Calculated properties

* RaZnSbAs (P4/nmm, tetragonal): r²SCAN formation energy -0.76 eV/atom
* magnesium thioaluminate (MgAl2S4) (I-42d, tetragonal): r²SCAN density 2.36 g/cm³, energy above competing phases 56 meV/atom, cohesive energy 4.30 eV/atom
* PbCu2SiS4 (Ama2): r²SCAN formation energy -0.57 eV/atom
* NaPd8 (I4/mmm, tetragonal): r²SCAN density 10.61 g/cm³, energy above competing phases 57 meV/atom, cohesive energy 3.77 eV/atom, states at Fermi level 1.27 per eV per atom